Simulation summary

Crystal & Symmetry & Case & Method & Remark & Zr 3d core-electron binding energy shift (ΔCEBE) relative to the pristine lattice [eV] \\
\hline
monoclinic ZrO2 & P21/c & interstitial Zr, charge 0, atom: Zr with 7 O at 2.14 to 2.44 Å and 3 Zr at 2.61 to 2.86 Å, part of the defect & PBEsol ΔSCF on r2SCAN geometries & such values missed their lab check, which had only other elements & -3.34 \\